Simulation summary

## gaseous Rh(PH3), name: (phosphine)rhodium
ωB97X-D3(BJ) results
r(Rh-P): 2.145 Å